crystal  theory  remark  ΔHr(T = 298 K) [kJ mol⁻¹]
the gas-phase reaction Al(CH3)I2 → AlI2 + CH3  optB88-vdW//PBE0-D3(BJ)  not checked against measurements  308.5